Simulation summary

Within GGA-PBEsol, a neutral vacancy on the N sublattice (V(N)) (site 2 of 8) in monoclinic YInAl6N8 (yttrium indium aluminum nitride) (Pm, No. 6) (32 atoms per supercell, pure elements as reference) is found to have a formation energy E_f of 5.13 eV.

The (100) surface of BaIr2Sn2 (P4/nmm) (6.8 Å film) was studied in GGA-PBEsol, where its calculated E_g equals 0.00 eV.